When the reaction HI* → H* + I* on Si-terminated MnP-type RhSi(011) (axes b < a < c) precovered with 8.8 I per nm² (1.58 nm² cell) is calculated with rev-vdW-DF2 (remark: the barrier may be too high, as the path starts above the reactants' lowest state; the barrier may be too low, as DFT didn't follow the whole path), the I-H distance in the transition state (breaking bond) is 1.79 Å, the magnitude of the transition state's imaginary frequency (rigid slab) is 119 cm-1, the net Bader charge on the adsorbate in the transition state is -0.13 e and the zero-point correction to the forward barrier is -0.05 eV.
We ran HSE06 ΔSCF on a Si atom (bonded to 4 O at 1.62 to 1.63 Å; 4.4 Å from the defect's centre; 1.1 Å into the amorphous SiO2 from the Si/SiO2 interface at the channel's lower face) at interstitial H (charge -1; 0.6 Å into the amorphous SiO2 from the SiO2/HfO2 interface nearest the channel's lower face) in a stack of (110) silicon with HfO2 over an interlayer of SiO2 (remark: atoms' shifts narrowly missed their lab check; one small model of the interface; the frozen core made Si's shifts 12% too large in test molecules) and found that its core-level Si 2p binding-energy shift (relative to the same atom without the defect) is -0.17 eV.
We ran ωB97M-V/SMD//B3LYP-D4 on Si-Si bond cleavage in SiF3-SiH2OH (a cluster model of silicon) by OH⁻ in aqueous solution (3 further explicit waters, etchant at 1 mol/L, associative path) (remark: this method missed its lab check; the change with temperature is unreliable) and found that its Gibbs energy barrier at 80 °C (largest rise from the reactants or any minimum reached first) is 96.4 kJ/mol and its log10 of the Eyring rate per bond in s⁻¹ (80 °C, 1 mol/L of etchant) is -1.4.
We ran PBEsol on r2SCAN geometries on one impact of a neutral 25 eV Ar atom on bare monoclinic HfO2(-111) (incident at 30° from the normal, on a line that passes 1.97 Å from O 1.0 Å below the top and 0.48 Å from Hf 1.5 Å below the top, slab at 0 K, at the moment of the greatest force on the projectile) (remark: not checked against measurements; one trajectory, not a mean) and found that its potential energy (relative to the slab at rest and the projectile far away) is 16.78 eV.
We ran DD-PBE0 on HSE06 geometries on a Zr–H defect pair (Zr_Y–H_i) in cubic Y2O3 (Ia-3) (charge -1, spin 1/2, on the Y site with 6 O at a mean 2.28 Å, about C1 symmetry, nucleus: Zr with 6 O at 2.15 to 2.26 Å, part of the defect and with the most spin) and found that its net spin on the atom (in its Voronoi cell) is 0.430 electrons.
When the reaction AlCl3* → AlCl2* + Cl* on Al-terminated RuAl(100) precovered with 1.9 tmm per nm² (1.07 nm² cell, tmm: trimethylenemethane) is calculated with harmonic transition-state theory on rev-vdW-DF2 (remark: this method missed its lab check on clean surfaces' barriers; the saddle has no imaginary mode on a rigid slab; the saddle is mainly another motion than the bond's breaking; may be too fast, as any rise to the separated fragments isn't counted), the log10 of the forward rate constant in s⁻¹ (200 °C) is 1.5, the log10 of the forward rate constant in s⁻¹ (300 °C) is 3.4, the log10 of the forward rate constant in s⁻¹ (400 °C) is 4.8 and the log10 of the reaction probability per collision from the gas (300 °C, if the layer doesn't block it) is 0.0.
We ran r2SCAN+rVV10 on the band of the up-and-down vibration of H bonded to three Mo (mixed with the in-plane vibration of H bonded to three Mo; one mode per cell) at the reacting site after the step H2O → OH* + H* (H2O dissociates at a bond to H) on pristine Mo(110) (1.1 nm² cell) (remark: not checked against measurements; the product may have lower forms) and found that its infrared intensity (per cell, field normal to the surface) is 1.3 km/mol.
When a periodically repeated stack of (100)-oriented TiO2 and GeO2 layers on a common anatase lattice (2 and 1 cation planes in turn, stress-free, space group Imma, the ideal anatase cell's axes, single domain at 0 K and fixed strain) is calculated with DFT-LDA (remark: the same calculation in r2SCAN+rVV10 missed its lab check), the permittivity between fields of ±1 MV/cm (normal to the layers) is 29.2, the polarization induced by 1 MV/cm (normal to the layers) is 2.50 μC/cm² and the energy density stored at 1 MV/cm (normal to the layers) is 1.24 J/cm³.